Calculated properties

Formula & Space group & System & Theory & Remark & PL FWHM (0 K, electron capture, initial charge +1) [eV] \\
\hline
monoclinic HfO2 & P21/c & defect pair of an oxygen vacancy defect and indium on the hafnium site, on the O site with 3 Hf neighbours at a mean 2.08 Å, net spin 0 μB at charge +1 and 1 μB at charge 0 & HISS & one charge is never the lowest (negative U); such values missed their lab check & 0.51 \\